{"compound": "Ag(111) (clean surface)", "system": "ordered monolayer of the sulfonic acid C18H38O3S (R-SO3H → RSO3* + ½ H2, R = octadecyl), 3.97 molecules/nm², 2 per cell", "method": "rev-vdW-DF2", "tail gauche bond count [per cell]": 0, "average number of bonds between adsorbate and surface, Nb [per molecule]": 3, "avg. bond length, adsorbate O to substrate Ag [angstrom]": 2.34}
{"compound": "Ta(110) (clean surface)", "system": "ordered monolayer of the thiol C11H24OS (R-SH → RS* + ½ H2, R = 11-hydroxyundecyl), 4.35 molecules/nm², 1 per cell", "method": "rev-vdW-DF2", "tail gauche bond count [per cell]": 0, "average number of bonds between adsorbate and surface, Nb [per molecule]": 4, "avg. bond length, adsorbate S to substrate Ta [angstrom]": 2.59}